DFT results

According to LDA, ordered Ga0.5Al0.5BN2 (space group P3m1, #156) (remark: doubtful) has a CBM effective mass of 0.50 m_e.

At the GGA-PBEsol level, Ag3SBr (space group R32, #155) (remark: doubtful: the gap is so narrow that the bands may be inverted) shows a CBM effective mass of 0.15 m_e.

According to PBE+D3(BJ), tantalum vanadium oxide (TaVO5) (space group P2_1/m, #11) (+1.2% biaxial strain in the (001) plane) (remark: doubtful) has a CBM effective mass of 1.76 m_e.

At the GGA-PBE level, lutetium aluminum oxide (LuAlO3) (space group P6_3/mmc, #194) shows a CBM effective mass of 0.36 m_e.

At the GGA-PBEsol level, YAlN2 (space group R-3m) shows a CBM effective mass of 0.31 m_e.

At the GLLB-SC level, Cd2ZnMg3S3Se3 (space group Cm, #8) (-3% uniaxial strain along [010]) shows a CBM effective mass of 0.21 m_e.

According to LDA, Se (space group P3_121, #152) (remark: doubtful: the gap is so narrow that the bands may be inverted) has a CBM effective mass of 0.05 m_e.

According to rSCAN, BaPO3 (space group P2_1/c, #14) (remark: doubtful) has a CBM effective mass of 2.82 m_e.

According to GGA-PBEsol, Ca3BN2Br3 (space group R32) (+1% biaxial strain in the (0001) plane) has a CBM effective mass of 0.38 m_e.

At the GGA-PBEsol level, BaSi2O5 (space group C2/m, #12) (remark: doubtful) shows a CBM effective mass of 0.57 m_e.

According to GGA-PBE, thortveitite-type In2Ge2O7 (+1.8% shear strain between [100] and [010]) has a CBM effective mass of 0.24 m_e.

According to GGA-PBEsol, scandium lead niobium oxide (ScPb2NbO6) (space group Pmm2, #25) (-0.8% uniaxial strain along [010]) (remark: doubtful) has a CBM effective mass of 0.87 m_e.

According to LDA, gallium aluminum phosphide (GaAl2P3) (space group P3m1, #156) has a CBM effective mass of 0.38 m_e.

At the GGA-PBE level, orthorhombic ZnSiN2 (space group Pna21) (+1% uniaxial strain along [100]) shows a CBM effective mass of 0.32 m_e.

At the GGA-PBEsol level, RbSbF6 (space group R-3) (+1.2% biaxial strain in the (10-10) plane) shows a CBM effective mass of 0.86 m_e.

According to GGA-PBEsol, K2NiF4-type ZrSr2O4 (remark: doubtful) has a CBM effective mass of 0.51 m_e.

According to GGA-PBEsol, Pb2ZrHfO6 (space group P4mm) has a CBM effective mass of 0.32 m_e.

According to GGA-PBEsol, cadmium zinc tin oxide (CdZnSnO4) (space group Imma, #74) has a CBM effective mass of 0.18 m_e.

According to r²SCAN, strontium selenide (SrSe) (space group Fm-3m, #225) (+1.2% shear strain between [001] and [110]) (remark: doubtful) has a CBM effective mass of 0.39 m_e.

At the GGA-PBEsol level, Pb2CO3Br2 (space group P4/mbm) shows a CBM effective mass of 0.51 m_e.

According to GGA-PBE, GaAl7N8 (space group P3m1) (at 3 GPa) has a CBM effective mass of 0.32 m_e.

At the LAK level, B5Sb3As2 (space group Imm2) shows a CBM effective mass of 0.31 m_e.

At the LDA level, CdGeO2 (space group P4/nmm) (on the lattice of CdSnO2) shows a CBM effective mass of 0.59 m_e.

At the LAK level, GeSSe (space group P3m1, #156) shows a CBM effective mass of 0.35 m_e.